Ti2WNb2C5 in R3m, rhombohedral, neutral C-site vacancy (next to 6 Nb), 40-site supercell by DFT-PBEsol → density of states within about 0.4 eV of the Fermi level 0.327 states/eV per atom
NiAg2Zn5 in I4/mmm, tetragonal, neutral Zn-site vacancy (13-fold site), 32-site supercell by DFT-r2SCAN → density of states within about 0.4 eV of the Fermi level 0.262 states/eV per atom
Hf2VS4Se2 in P-3m1, neutral Hf-on-V antisite, 36-atom cell by DFT-r2SCAN → density of states within about 0.4 eV of the Fermi level 0.171 states/eV per atom, spin polarisation near the Fermi level 69.94 %, net spin moment of the cell 3.362 μB, largest spin moment on one atom 1.411 μB
Cu4NiSi2S7 in P1, triclinic, Ga substitutional on Si, 1 of 4 replaced by DFT-HSE06 → density of states within about 0.4 eV of the Fermi level 0.194 states/eV per atom, spin polarisation near the Fermi level 34.00 %, net spin moment of the cell 3.09 μB, largest spin moment on one atom 1.437 μB
Y6BiP2Te3 in P-1, triclinic, neutral H interstitial, 36-site supercell by DFT-HSE06 → density of states within about 0.4 eV of the Fermi level 0.251 states/eV per atom
Ru2Al3 in I4/mmm, tetragonal, As substitutional on Al (next to 6 Al and 8 Ru), x_As = 6.67% by DFT-HSE06 → density of states within about 0.4 eV of the Fermi level 0.171 states/eV per atom
Mo3RuN4 in P-6m2, hexagonal, Nb substitutional on Mo (site 1 of 4), x_Nb = 16.7% by DFT-r2SCAN (remark: doubtful: a reported test of magnetic order or of stability may not show what is said of it) → density of states within about 0.4 eV of the Fermi level 0.496 states/eV per atom
LaYAgZn in P4mm, tetragonal by HSE03 → density of states within about 0.4 eV of the Fermi level 0.789 states/eV per atom
PtBiSb in P213, cubic by DFT-HSE06 → density of states within about 0.4 eV of the Fermi level 0.198 states/eV per atom
FeRuCo4Ga8 in P4/mmm, tetragonal by DFT-r2SCAN (remark: doubtful: two programs disagree under PBEsol) → density of states within about 0.4 eV of the Fermi level 0.357 states/eV per atom, largest spin moment on one atom 1.896 μB
YRh2PtB in P2/m, monoclinic by DFT-HSE06 → density of states within about 0.4 eV of the Fermi level 0.058 states/eV per atom
CeNi2Al3 in P6/mmm, hexagonal, Lu substitutional on Ce, 1 of 6 replaced by MS1 (remark: doubtful: the result may have an error that comes from the set-up or the analysis) → density of states within about 0.4 eV of the Fermi level 1.046 states/eV per atom
Y8Cu5AuZn2 in I4/mmm, tetragonal by DFT-PBEsol → density of states within about 0.4 eV of the Fermi level 0.744 states/eV per atom, shear modulus (Hill average) 37.89 GPa, Young's modulus (Hill average) 97.75 GPa, highest zone-centre vibration of the computed cell 170.4 cm⁻¹, energy of mixing from Y4Au3Zn and Y4Cu3Zn in the P4/mmm structure 1.307 meV/atom, Poisson's ratio (Hill average) 0.290
Y4SbAsSe2 in P2/m, monoclinic, Sn substitutional on Sb, 1 of 4 replaced by DFT-PBEsol → density of states within about 0.4 eV of the Fermi level 0.332 states/eV per atom
TaMoNb4W10 in Amm2 by DFT-PBEsol → density of states within about 0.4 eV of the Fermi level 0.459 states/eV per atom, energy of mixing from TaNb2W5 and MoNb2W5 in the Cmcm structure -0.313 meV/atom
V2Sn3Te10 in C2/m, monoclinic by MVS → density of states within about 0.4 eV of the Fermi level 0.544 states/eV per atom, spin polarisation near the Fermi level 29.08 %, largest spin moment on one atom 1.540 μB